formula, symmetry, case, theory, remark, result
Ti2FeCoSb2, R3m, "(11-20) facet, 6.2 Å film", PBEsol, -, specific surface energy 1.86 J m-2
BaSrPt4GeSb3, I212121, -, PBEsol, doubtful: the cell and its end members may not have kept one structure, Ba2Pt4GeSb3–Sr2Pt4GeSb3 mixing energy (P-4m2 endmembers as reference) -0.196 meV/atom
gold(I) iodide (AuI), C2/m, "2D sheet, 4 layers", sX-LDA, -, ionisation energy 6.02 eV
Ti5InBi2, I4/mcm, -, LDA, -, density of electronic states g(E) within roughly 0.4 eV on either side of the Fermi level 1.081 states/eV per atom